Simulation summary

* Ca2H2(CN2) in P-3m1, trigonal: r2SCAN mean electron mass 1.00 electron masses
* Na4Sm3TmS8 in R-3m, rhombohedral: r2SCAN mean electron mass 0.65 electron masses
* Sr3CaCoO6 in R-3c, rhombohedral: r²SCAN+U mean electron mass 5.30 electron masses
* C20H14Br2O2 in P-1: r²SCAN+rVV10 mean electron mass 8.50 electron masses
* K2RuONCl5 in Pnma: r2SCAN mean electron mass 6.80 electron masses
* Li2WSiN4 in I-4, tetragonal: r2SCAN mean electron mass 0.96 electron masses
* EuLu2Se4 in Pnma, orthorhombic: r²SCAN+rVV10 mean electron mass 0.51 electron masses
* Cs4AcO4 in C2/m, monoclinic: r²SCAN+rVV10 mean electron mass 7.70 electron masses
* Gd3NiAlS7 in P6_3, hexagonal: r2SCAN mean electron mass 7.20 electron masses
* HgIn2SnI4 in C2/m, monoclinic: r²SCAN+rVV10 mean electron mass 0.31 electron masses
* C11H21AuCl4N2 in Cmc2_1, orthorhombic: r²SCAN+rVV10 mean electron mass 2.10 electron masses
* nickel(II) orthosilicate (Ni2SiO4) in Pnma, orthorhombic: r²SCAN+U mean electron mass 12.00 electron masses
* C11H12NO5P in P21: r²SCAN+rVV10 mean electron mass 4.80 electron masses
* BiSiF7 in P21: r2SCAN mean electron mass 1.30 electron masses
* Ac2Pa2O7 in Fd-3m, cubic: r2SCAN mean electron mass 31.00 electron masses
* Gd3Bi2O8 in Cm, monoclinic: HSE06 mean electron mass 1.40 electron masses